First-principles data

## a-Ga-Zn-O (cation ratio Ga:Zn = 2:1), Zn atom (neighbours O at 1.94, 1.96, 1.99 and 2.01 Å; nearest metal Zn at 3.01 Å), defect-free, quenched sample 4
LAK ΔSCF on r²SCAN geometries results
remark: not checked against measurements; a learned potential made the glass
core-level Zn 2p binding-energy shift (relative to its element's mean in the defect-free film): -0.31 eV

## acetic acid adsorbed on GaN(10-10), with one F on each top Ga and one H on each top N, coverage 1.01 per nm², intact
r²SCAN+rVV10 results
remark: not checked against measurements
adsorption energy (negative if bound): -1.02 eV

## Zr impurity at the (112̄1) symmetric tilt boundary with [11̄00] tilt axis in hexagonal close-packed Ru, one solute atom per 0.84 nm²
PBEsol results
remark: only its sign in r2SCAN was checked against measurements
Rice-Wang change in the work of separation per solute atom (negative if embrittling) (solute left where the cleavage finds it): -1.06 eV

## freestanding ZrO₂ membrane with (1̄11) faces and 6 cation layers, derived from the monoclinic P21/c polymorph, 2×1 cell, bare, doped with 1 Si for Zr per 89 Å² cell, dopants in the middle layers
LDA on r²SCAN+rVV10 geometries results
remark: not checked against measurements
solution energy (taking up α-cristobalite and giving off monoclinic ZrO2): 2.080 eV per Si
magnitude of the change on doping in the vacuum-level step: 0.17 eV

## the reaction SiBr2Cl* → SiBr2* + Cl* on Si-terminated HfSi(210) (axes b < c < a)
RPBE//rev-vdW-DF2 results
remark: not checked against measurements
reaction energy (each species adsorbed separately): -0.31 eV

## isolated Ru atom on Ir(111) precovered with 1/4 monolayer of C
r²SCAN+rVV10 results
remark: not checked against measurements; the search for paths was incomplete; the added element's arrangement is assumed
hopping diffusion barrier in the easiest direction: 1.416 eV

## hydroxylated (001) face of anatase-phase TiO₂ bearing 4.7 terminal OH groups per square nanometer, O atom (in C4H10AlO; bonded to C and Al; accepting an H bond from O) of the adsorbed product of the step O-H* + AlMe2(OiPr) → O-AlMe(OiPr)* + CH4, coverage 0.78 per nm²
r²SCAN ΔSCF on r²SCAN+rVV10 geometries results
remark: its lab check passed, but had no case like this; the real surface's full reconstruction is left out; the product may have lower forms
core-level O 1s binding energy (from the vacuum level of the adsorbate-free surface, calibrated to one measured line): 536.91 eV
core-level O 1s binding-energy shift (relative to the substrate's own line): 1.26 eV
initial-state part of the O 1s shift (relative to the substrate's own line): -0.39 eV
final-state (screening) part of the O 1s shift (relative to the substrate's own line): 1.65 eV

## the reaction Si2H6* + Cl* → SiH3SiH2* + HCl* on Si-terminated IrSi(011) (axes b < a < c) precovered with 8.9 Cl per nm², 1.57 nm² cell
rev-vdW-DF2 results
remark: this method missed its lab check on clean surfaces' barriers; it binds differently on the clean surface
energy of the transition state less that on the clean surface, both relative to the gas: 1.28 eV

## InP, Si-for-In substitution paired with the P vacancy, charge +1, spin 1/2, about Cs symmetry, nucleus: P with 4 In at 2.55 to 2.57 Å, 6.27 Å from the atom with the most spin
r²SCAN on HSE06 geometries results
net spin on the atom (in its Voronoi cell): 0.020 electrons

## zinc-blende AlAs in F-43m, Ru migration by the interstitial mechanism, path: the lowest for long-range travel, charge 0
r2SCAN results
remark: not checked against measurements
migration barrier: 1.47 eV
migration volume (positive if pressure raises the barrier): 8.5 Å³
slope of the migration barrier with tensile biaxial strain in the (001) plane (minimum over orientations): -67 meV/%
slope of the migration barrier with tensile biaxial strain in the (001) plane (maximum over orientations): -22 meV/%
slope of the migration barrier with tensile strain under uniaxial stress along [110] (minimum over orientations): -33 meV/%
slope of the migration barrier with tensile strain under uniaxial stress along [110] (maximum over orientations): -5 meV/%

## bare a-Al₂O₃, N atom (bonded to 2 C, and to Al of the surface) of intact adsorbed pyridine, coverage 0.90 per nm²
r²SCAN on r²SCAN+rVV10 geometries results
remark: one small patch, and a learned potential made the glass; a bond of the surface opens
Bader charge of N (ground state): -1.47 e

## Ge(110) surface with its remaining dangling bonds terminated by H, reaction Si3H8(g) → Si3H7* + H* (dissociative adsorption) at two bonded surface atoms (bare Ge and bare Ge), 1.36 nm² cell
rev-vdW-DF2//r²SCAN+rVV10 results
remark: not checked against measurements
adsorption energy before reaction (negative if bound): -0.47 eV
reaction energy (from the separated reactants to the product): -1.41 eV

## amorphous multicomponent oxide with In, Ga and Zn cations in a mole ratio of 1:4:1, Ga atom (bonded to 4 O at 1.82 to 1.92 Å), defect-free, quenched sample 7
r²SCAN with semicore states results
remark: such values missed their lab check; a learned potential made the glass
quadrupole coupling C_Q of ⁷¹Ga: 17.3 MHz

## one Se atom on free-standing monolayer H-phase MoS₂ with a single S → O substitution in the upper S layer, where it lands from above
r²SCAN+rVV10 results
calculated gap between the filled and empty levels at Γ (in a periodic sheet of 81 atoms): 1.55 eV

## CH₃CH* → CH₃* + CH* on Co/Si-terminated CoSi₂(110)
RPBE//rev-vdW-DF2 results
remark: not checked against measurements
reaction energy (each species adsorbed separately): 0.26 eV

## the product complex of the gas-phase abstraction RuOF4 + GeH3 → RuOF3 + GeH3F, doublet
ωB97M-V//ωB97X-D3(BJ) results
remark: not checked against measurements
enthalpy at 298 K relative to the separated reactants: -332.9 kJ/mol

## HfZrO4 in Pc, Mg on Hf's site next to Sc on Hf's site, an ordered alloy, in its lowest form at each charge
HSE06 results
remark: not checked against measurements
change in formation energy at a hydrostatic volume change of -1.5% (charge -1, Fermi level at the valence band top): 59 meV
change in formation energy at a hydrostatic volume change of +1.5% (charge -1, Fermi level at the valence band top): -69 meV
change in formation energy at -2% biaxial strain in the (001) plane (charge -1, Fermi level at the valence band top): -111 meV
change in formation energy at +2% biaxial strain in the (001) plane (charge -1, Fermi level at the valence band top): 8 meV
change in formation energy at -1% strain under uniaxial stress along [100] (charge -1, Fermi level at the valence band top): -78 meV
change in formation energy at +1% strain under uniaxial stress along [100] (charge -1, Fermi level at the valence band top): 65 meV

## amorphous In-Ga-Zn oxide (In:Ga:Zn = 3:2:1), O atom (bonded to 3 In and 1 Ga; 3.22 Å from the defect) at interstitial H (charge +1; as a hydroxyl; nearest metals In at 2.6 Å, In at 2.7 Å, In at 2.7 Å, Ga at 2.8 Å and In at 3.0 Å)
r2SCAN results
remark: not checked against measurements; a learned potential made the glass; without the cell's charged background, about 0.2 eV higher per unit of positive charge; with the core hole its sign may differ
initial-state O 1s binding-energy shift (relative to its element's mean in the defect-free film): -0.05 eV
initial-state O 1s binding-energy shift (relative to the same atom without the defect): 0.16 eV

## reaction Cu(dmap)* → Cu(CH3N(CH3)CH2C(CH3)O)* + H* on Al/Cu-terminated θ-CuAl2(101), dmap: 1-dimethylamino-2-propoxide
r²SCAN+rVV10//rev-vdW-DF2 results
remark: this method puts whole depositions too far uphill
reaction energy (each species adsorbed separately): 0.84 eV

## monoclinic HfO₂ in No. 14, Sn-for-Hf substitution paired with interstitial H, net spin 1 μB at charge 0 and 0 μB at charge -1, in a metastable form at charge -1
r2SCAN results
remark: one charge is never the lowest (negative U); this method missed its lab check
transition level above valence band (0/-1): 3.34 eV
transition level below conduction band (0/-1): 1.25 eV

## NH₃ binding to [Rh(H₂O)₆]³⁺ in water (giving [Rh(NH₃)(H₂O)₅]³⁺ + H₂O)
DLPNO-CCSD(T)/CBS//B3LYP-D4 plus ωB97M-V/SMD solvation with no outer waters results
remark: the same calculation in ωB97M-V/SMD missed its lab check; the method's mean absolute error on like measurements is 9.5 log units
log10 of the binding constant at 25 °C: 15.4

## α-cristobalite SiO2(101) with 4.9 single silanols per nm², band of the symmetric C-H stretch of CH3 bonded to Al (2 modes per cell) at the reacting site after the step O-SiMe3* + AlMe3 → O-AlMe2* + SiMe4 (earlier: SiMe3(NMe2) binds at O-H and loses NMe2 as HNMe2), 1.6 nm² cell
PBEsol results
remark: the product may have lower forms
mean length of the stretching bonds: 1.107 Å

## Sc in place of one Si atom 4.4 Å below the Co/Si-terminated CoSi(100) surface
BEEF-vdW on rescaled rev-vdW-DF2 geometries results
remark: the same calculation in rev-vdW-DF2 missed its lab check on pure metals; the clean slab may be magnetic
substitution energy (Sc taken from solid Sc, Si returned to solid Si): 0.84 eV

## yttrium aluminum garnet (Y₃Al₅O₁₂), K-for-Al substitution, on the 16a site with 6 O neighbours at a mean 1.92 Å
DD-RSH-CAM results
remark: the host's gap may be too wide
transition level above valence band (+3/+2): 1.32 eV
transition level below conduction band (+3/+2): 6.76 eV
transition level above valence band (+2/0): 2.10 eV
transition level below conduction band (+2/0): 5.98 eV
transition level above valence band (0/-1): 2.45 eV
transition level below conduction band (0/-1): 5.63 eV

## monoclinic ZrO₂ in No. 14, Cl-for-O substitution paired with a Sc-for-Zr substitution, charge +1, spin 1/2, on the O site with 3 Zr at a mean 2.09 Å, about C1 symmetry, nucleus: Zr with 7 O at 2.06 to 2.26 Å, 2.26 Å from the atom with the most spin
r²SCAN on HSE06 geometries results
remark: this charge is never the stable one; the isotropic part is numerically unsure by about 3 MHz; the isotropic part lacks core polarization; in a test radical the isotropic part was over 25% off the all-electron value
isotropic ⁹¹Zr hyperfine coupling a: 7.16 MHz

## β-Si₃N₄ (0001) slab with 6.0 surface NH₂ and 6.0 surface NH per square nanometer, etch step (*N)SiF3 + HF(g) → *NH + SiF4(g) (HF breaking the last Si-N back bond; once the site has reacted with 2 HF; the site also has a dative bond), 1.50 nm² cell
rev-vdW-DF2//r²SCAN+rVV10 results
remark: r2SCAN+rVV10 missed its lab check on barriers; a higher saddle may lie on the way; other bonds change too; the reference surface relaxed to a lower form; the saddle covers only a later part of the step
activation barrier (from the adsorbed state): 0.88 eV
transition-state energy (relative to the separated reactants): 0.13 eV
overall barrier (largest rise from any state to a later one, desorption included): 0.88 eV

## the reaction Ni(CH2CHCH2)(Cp)* → Ni(CH2CHCH)(Cp)* + H* on Ni-terminated δ-Ni2Si(100) (axes b < a < c)
RPBE//rev-vdW-DF2 results
remark: an adsorbate's ring lies on the surface, and has nearly left its metal
activation barrier from the adsorbed reactant: 0.53 eV

## reaction Ti(CH3)Cp2* → TiCp2* + CH3* on N/Ti-terminated TiN(100)
r²SCAN+rVV10//rev-vdW-DF2 results
remark: this method puts whole depositions too far uphill
reaction energy (each species adsorbed separately): 0.70 eV

## FeAl in No. 221, in tension along [110], other stresses relaxed
PBEsol results
remark: past the first instability in r2SCAN
true tensile stress (at 22.5% tensile strain): 37.4 GPa
true tensile stress (at 25% tensile strain): 38.1 GPa
true tensile stress (at 27.5% tensile strain): 38.4 GPa
true tensile stress (at 30% tensile strain): 38.2 GPa
true tensile stress (at 32.5% tensile strain): 37.6 GPa
true tensile stress (at 35% tensile strain): 36.8 GPa

## reaction Ni(EtCp)2* → Ni(EtCp)* + (EtCp)* on Ni/Si-terminated NiSi(111) precovered with 3.9 I per nm², 1.54 nm² cell
RPBE//rev-vdW-DF2 results
remark: the barrier may be too high, as the path starts above the reactants' lowest state; any barrier to entering the layer is left out
energy of the transition state relative to the gas-phase reactant: 2.23 eV

## AlN, Li-for-Al substitution paired with a Sc-for-Al substitution, charge -1, spin 1/2, about Cs symmetry, nucleus: N with 4 Al at 1.89 to 1.91 Å, 2.89 Å from the atom with the most spin, mean of 2 alike
r²SCAN on HSE06 geometries results
quadrupole coupling eQVzz/h of ¹⁴N: -0.14 MHz
net spin on the atom (in its Voronoi cell): 0.043 electrons

## amorphous multicomponent oxide with In, Ga and Zn cations in a mole ratio of 2:3:1, O atom (bonded to 1 In and 2 Ga; 2.85 Å from the defect) at an O vacancy with one H 2.5 Å away (charge -1; as H on metal; the missing O was bonded to 2 Ga and 1 Zn; the metals nearest to the vacant site are Ga at 1.4 Å, Zn at 1.6 Å, Ga at 2.9 Å, Ga at 3.4 Å and Zn at 3.4 Å)
LAK on r²SCAN geometries results
remark: such values missed their lab check; a learned potential made the glass; metals trap two of the electrons, and in HSE06 such forms are almost never as stable as charge +1
quadrupole coupling C_Q of ¹⁷O: 3.55 MHz